DFT results

## hydroxylated wurtzite ZnO(0001) (5.6 bridging OH/nm²), surface Zn atom (bonded to 3 O, and to O of the adsorbate; 1.3 Å below the adsorbate-free surface's top heavy atom) beside the adsorbed product of the step O-SnMe3* + H2O → O-SnMe2(OH)* + CH4 (earlier: SnMe4 binds at O-H and loses Me as CH4), adsorbate coverage of 0.92 per nm²
r²SCAN ΔSCF on r²SCAN+rVV10 geometries results
remark: its lab check passed, but had no case like this; the slab has an unscreened polarization field; the slab's own field lowers the top's lines by roughly 0.2 eV against the substrate's; the product may have lower forms
core-level Zn 2p3/2 binding-energy shift (relative to the substrate's own line): 0.09 eV
initial-state part of the Zn 2p3/2 shift (relative to the substrate's own line): -0.04 eV

## third transition state in the aqueous cleavage of the Hf-O bond of Hf(OH)3-OHf(OH)3 (a cluster model of HfO2) by oxalic acid, 3 further explicit waters, etchant at 1 mol/L, a path on which the metal first binds the new group; at this point: Hf-O breaks
B3LYP-D4/C-PCM results
Hf-O distance (bond to the leaving group): 2.972 Å
magnitude of the imaginary frequency: 70 cm-1

## SiH4 adsorbed on Si-terminated MnP-type RhSi(011) (axes b < a < c) precovered with 4.4 CH2CHCH2 per nm², 1.58 nm² surface supercell
rev-vdW-DF2 results
remark: this method missed its lab check on clean surfaces
adsorption energy (negative if bound): -0.24 eV

## cubic ruthenium monosilicide in Pm-3m, migration of the Br interstitial, Br kicks out Si and takes its lattice site en route
DFT (r2SCAN) results
remark: not checked against measurements; the small cell strains the interstitial, raising its energy; the small cell strains the saddle, raising its energy; the barrier differs much at the rougher settings that chose the path
migration barrier for diffusion in three dimensions (without zero-point energy): 1.19 eV
migration barrier for diffusion in three dimensions (with zero-point energy): 1.17 eV

## ordered Hf0.5Zr0.5O2 in Pc, Sr-Y pair (Sr_Hf–Y_Hf), ordered alloy, lowest-energy configuration for each charge state
DFT (r2SCAN) results
remark: the pair may not be bound; its two charges lie on unlike sites or axes; not checked against measurements
transition level above valence band (-1/-3): 0.64 eV
pressure coefficient of the transition level's height above the valence band (-1/-3): 11 meV/GPa
pressure coefficient of the transition level's depth below the conduction band (-1/-3): 2 meV/GPa

## the reaction AlH(CH3)2* → AlH(CH3)* + CH3* on Al-terminated RuAl(100) precovered with 11.2 CO per nm², 1.07 nm² cell
rev-vdW-DF2 results
remark: this method missed its lab check on clean surfaces' barriers; an adsorbed state may be short-lived; the layer rearranges into a higher form than its reference, and a lower one may exist; the barrier may be too low, as DFT didn't follow the whole path
activation barrier from the adsorbed reactant: 1.96 eV

## gaseous W(CO)4(py), name: tetracarbonyl(pyridine)tungsten
ωB97X-D3(BJ) results
largest C-W-N angle: 160 degrees

## adsorbate-free Pt(111), reaction WCl5 → WCl4* + Cl* (dissociative adsorption), surface cell area 1.07 nm²
r²SCAN+rVV10 results
remark: this method missed its lab check on barriers; its electronic state is in doubt
activation barrier (from the adsorbed state): 0.24 eV
transition-state energy (relative to the separated reactants): -2.71 eV
reverse barrier: 0.68 eV

## the gas-phase reaction WF6 + Si(OH)(OSiH3)3 → W(OH)F5 + SiF(OSiH3)3, second reactant: a molecular model of a lone silanol; surface modeled: silica
ωB97X-D3(BJ) results
W-F distance (reacting bond in the first reactant): 1.84 Å
W-F Mayer bond order (reacting bond in the first reactant): 1.09
Hirshfeld charge on the W in the first reactant: 0.99 e
Si-O distance (reacting bond in the second reactant): 1.63 Å
Si-O Mayer bond order (reacting bond in the second reactant): 1.34
Hirshfeld charge on the Si at the reaction site in the second reactant: 0.61 e

## amorphous indium gallium zinc oxide with an atomic ratio of In:Ga:Zn = 2:1:2, In atom (bonded to 6 O at 2.07 to 2.63 Å), non-defective cell, melt-quench realization 6
HSE06 on r²SCAN geometries results
remark: such values missed their lab check, which had only other elements; a learned potential made the glass
quadrupole coupling C_Q of ¹¹⁵In: -111 MHz

## Al(C2H5)(acac) adsorbed on Al/Cu-terminated η2-CuAl(001) (axes b < c < a), acac: acetylacetonate
RPBE//rev-vdW-DF2 results
remark: the same calculation in rev-vdW-DF2 missed its lab check
formation energy (against Al(s), CH4(g), H2O(g) and H2(g)): 5.52 eV

## the gas-phase abstraction MoCp2Cl2 + H → MoCp2Cl + HCl
PBE0-D3(BJ)//ωB97X-D3(BJ) results
remark: the same calculation in ωB97M-V missed its lab check on transition metals' reaction enthalpies
reaction enthalpy at 298 K: -139.7 kJ/mol

## the gas-phase addition WOCl4 + HBr → W(OH)BrCl4
ωB97X-D3(BJ) results
reaction entropy at 298 K and 1 bar: -134.1 J/(mol K)
zero-point contribution to the reaction enthalpy: 12.1 kJ/mol

## amorphous Ga-Zn-O with Ga:Zn = 1:2, O atom (bonded to 1 Ga and 2 Zn; 3.15 Å from the defect) at interstitial H (charge +1; as a hydroxyl; nearest metals Zn at 2.4 Å, Zn at 2.5 Å, Zn at 2.6 Å, Zn at 3.2 Å and Zn at 3.2 Å)
DFT (r2SCAN) results
remark: such values missed their lab check; a learned potential made the glass
quadrupole coupling C_Q of ¹⁷O: 4.68 MHz
field-gradient asymmetry η: 0.30

## *MoO2 → *MoO + *O on Mo(110) predosed with carbon to 7.1 atoms nm⁻², 1.12 nm² surface supercell
harmonic transition-state theory on r²SCAN+rVV10//rev-vdW-DF2 results
remark: the same calculation in rev-vdW-DF2 missed its lab check on clean surfaces' barriers; the surface itself rearranges; the layer rearranges into a higher form than its reference, and a lower one may exist; the layer rearranges into a lower form than its reference; the layer has a lower arrangement that the search missed; the search may have missed a lower arrangement of the layer; may include a further rebuilding of the surface
log10 of the backward rate constant in s⁻¹ (300 °C, per site at unit coverages): -6.2

## cubic hafnium carbide in Fm-3m, Re diffusion by exchange with a vacancy, substitutional on the Hf site, paired with V_Hf
PBEsol on r²SCAN geometries results
remark: not checked against measurements; a lower path may be missing; activation energies built on it missed their lab check
migration barrier (in all three dimensions): 5.31 eV
top of the highest hop in which the guest moves (above the lowest guest-vacancy pair): 5.19 eV